First-principles data

DD-PBE0 predicts that hydrogen interstitial in a-InGaZnO4 (168-atom sample no. 1, Fermi level at the conduction band minimum, against ½H2) (remark: a learned potential made the glass; not checked against measurements; includes a lasting rearrangement of the glass) has a formation energy at the most stable site (charge -1, as a hydroxyl beside two trapped electrons) of -0.51 eV.
r2SCAN ΔSCF on r2SCAN+rVV10 geometries gives a surface Cl atom (bonded to Si; 0.4 Å below the surface's top heavy atom; one of 4 alike) of Cl-covered α-cristobalite SiO2(101) (Cl coverage = 4.9 nm⁻²) (remark: its lab check passed, but had no case like this) a core-level Cl 2p3/2 binding energy (from the vacuum level, calibrated to one measured line) of 205.95 eV.